With PBEsol, we obtain for Zn4Be4S5Se3 (R3m) a calculated smallest direct gap of 2.081 eV.
Calculations on CuGa3As2Se2 (P-4m2) (at 4.5 GPa) with SCAN0 yield a calculated smallest direct gap of 2.167 eV.
With WC, we obtain for In2Ga2BN5 (I-4m2) a calculated smallest direct gap of 0.747 eV.
With HSE06, we obtain for chalcopyrite ZnSiSb2 (+1% (100) biaxial strain, out-of-plane dimension fixed) a calculated smallest direct gap of 1.158 eV, an energy relative to the unstrained cell of 2.186 meV/atom and a mean in-plane stress, positive in tension of 1.238 GPa.
With PBEsol, we obtain for V2LuYO8 (I-4m2) a calculated smallest direct gap of 2.920 eV.
Calculations on CdI2-type stannic selenide (+1.5% equibiaxial strain in (0001)) with evGW0@r2SCAN yield a calculated smallest direct gap of 1.612 eV. Experimentally, unstrained SnSe2 (CdI2 type, P-3m1) has a smallest direct gap of 1.97 eV (single crystal, 77 K, allowed direct transitions, optical absorption edge).
Calculations on Al3PSb2 (Imm2) (+4.5% biaxial strain in the (001) plane) with DD-r2SCANH yield a calculated smallest direct gap of 1.535 eV.
With MS-B86bl, we obtain for AgScTe2 (P-421m) a calculated smallest direct gap of 0.682 eV.